| compound | space group | method | result |
|---|---|---|---|
| Fe2Co2Pt3 | Cmmm | r2SCAN | Im ε_inter at ħω = 3 eV 16; Im ε_inter at ħω = 5 eV 6.5 |
| orthorhombic BaGeP | Pmma, #51 | r²SCAN+rVV10 | Im ε_inter at ħω = 3 eV 6.0; Im ε_inter at ħω = 5 eV 8.1 |
| ScNiPdSi3 | I4/mmm | r2SCAN | Im ε_inter at ħω = 3 eV 16; Im ε_inter at ħω = 5 eV 9.5 |
| tetragonal AuRh2Ru | P4/mmm, #123 | r2SCAN | Im ε_inter at ħω = 0.5 eV 167; Im ε_inter at ħω = 0.75 eV 111; Im ε_inter at ħω = 1 eV 99; Im ε_inter at ħω = 1.25 eV 71; Im ε_inter at ħω = 1.5 eV 52; Im ε_inter at ħω = 2 eV 30 |
| La2Au3Ge | Pmm2 | r2SCAN | Im ε_inter at ħω = 0.5 eV 58; Im ε_inter at ħω = 0.75 eV 37; Im ε_inter at ħω = 1 eV 30; Im ε_inter at ħω = 1.25 eV 23; Im ε_inter at ħω = 1.5 eV 20; Im ε_inter at ħω = 2 eV 14 |
| La2Rh5Zn2Sn | P4/mbm | r2SCAN | Im ε_inter at ħω = 3 eV 13; Im ε_inter at ħω = 5 eV 10 |
| Pd5Se8 | F-43m | r2SCAN | Im ε_inter at ħω = 0.5 eV 17; Im ε_inter at ħω = 0.75 eV 28; Im ε_inter at ħω = 1 eV 35; Im ε_inter at ħω = 1.25 eV 22; Im ε_inter at ħω = 1.5 eV 30; Im ε_inter at ħω = 2 eV 23 |
| tetragonal ZnCo4V3 | P4/mmm, #123 | r2SCAN | Im ε_inter at ħω = 0.5 eV 58; Im ε_inter at ħω = 0.75 eV 34; Im ε_inter at ħω = 1 eV 26; Im ε_inter at ħω = 1.25 eV 25; Im ε_inter at ħω = 1.5 eV 29; Im ε_inter at ħω = 2 eV 37 |
| tetragonal Co9V2Ti | P4/mmm, #123 | r2SCAN | Im ε_inter at ħω = 3 eV 32; Im ε_inter at ħω = 5 eV 6.4 |
| monoclinic InZr3S | C2/m, #12 | r2SCAN | Im ε_inter at ħω = 3 eV 13; Im ε_inter at ħω = 5 eV 8.2 |
| orthorhombic PdSc3Se | Cmcm, #63 | r2SCAN | Im ε_inter at ħω = 3 eV 9.3; Im ε_inter at ħω = 5 eV 7.3 |
| Ca2InSi | P21/m | r2SCAN | Im ε_inter at ħω = 0.5 eV 4.5; Im ε_inter at ħω = 0.75 eV 3.9; Im ε_inter at ħω = 1 eV 7.7; Im ε_inter at ħω = 1.25 eV 11; Im ε_inter at ħω = 1.5 eV 13; Im ε_inter at ħω = 2 eV 18 |